At the DD-r²SCAN level, interstitial Nb in diamond cubic Si (space group Fd-3m) (net spin 2 μB at charge +1 and 1 μB at charge 0) shows a transition level above valence band (+1/0) of 0.56 eV and a transition level below conduction band (+1/0) of 0.59 eV. In the lab, Si (Fd-3m) shows a defect level above the valence band of 0.62 eV (for Nb, donor, interstitial) and a defect level below the conduction band of 0.62 eV (single crystal, for Nb, donor, interstitial, DLTS).
According to r²SCAN, an interstitial O2 molecule in amorphous Ga2O3 (charge -2, as a peroxide ion, with O bonded to Ga at 1.86 Å, and O bonded to Ga at 1.84 Å) (remark: a learned potential made the glass) has a O-O bond length of 1.485 Å, a highest harmonic wavenumber of the defect's atoms, with the host held of 895 cm-1 and a mean Bader charge of that O of -0.70 e.
At the r²SCAN+rVV10 level, single Ni atom on suspended pristine graphene, 6% biaxial tension applied (landing site, 72 atoms in the sheet supercell) shows a work function (on the atom's side) of 4.41 eV.
At the detailed balance with unit sticking on rev-vdW-DF2 level, Al(N(CH3)2)2Cp adsorbed on Al/Rh-terminated RhAl(110) (remark: this method missed its lab check on binding energies; some starts fell apart, so it may be short-lived) shows a log10 of the desorption rate constant in s⁻¹ (200 °C) of -8.3, a log10 of the desorption rate constant in s⁻¹ (300 °C) of -3.0 and a log10 of the desorption rate constant in s⁻¹ (400 °C) of 0.6.
According to scalar-relativistic ωB97M-V, an isolated pair of neutral O and Ir atoms (lowest electronic state found, head-on collision, by centre-of-mass energy) (remark: not checked against measurements) has a distance of closest approach (at 300 eV) of 0.683 Å, a distance of closest approach (at 1000 eV) of 0.486 Å and a distance of closest approach (at 3000 eV) of 0.3297 Å.
According to r²SCAN, N on O's site in amorphous In-Ga-Zn oxide (In:Ga:Zn = 2:2:1) (at an O site originally bonded to In at 2.05 Å, In at 2.07 Å, In at 2.14 Å, Fermi level at the conduction band minimum, against ½N2 and ½O2) (remark: a learned potential made the glass; not checked against measurements, and a related check on crystals missed; a single hole may be bound too weakly; one site in one model) has a formation energy (charge 0) of 4.66 eV.
According to one-shot HSE06 on r²SCAN+rVV10 orbitals and geometries, an unsupported 5-cation-layer ZrO$_2$ (001) slab cleaved from the centrosymmetric orthorhombic Pbcn phase (bare slab, Miller indices for a 5.0 × 5.6 × 5.2 Å cell) (remark: not checked against measurements) has an energy of the crystal that it was cut from relative to the bulk monoclinic (P21/c) phase of 108.6 meV per cation.
According to r²SCAN+rVV10//rev-vdW-DF2, SiClI* → SiI* + Cl* on Co/Si-terminated CoSi(100) (remark: the same calculation in rev-vdW-DF2 missed its lab check; the slab's lower magnetic state isn't used) has an activation barrier from the adsorbed reactant of 0.28 eV.